| Crystal | Symmetry | Theory | Electronic DOS at the Fermi energy [per eV per atom] |
|---|---|---|---|
| Cs3Hg2CdBr9 | P-3m1 | r2SCAN+rVV10 | 0.045 |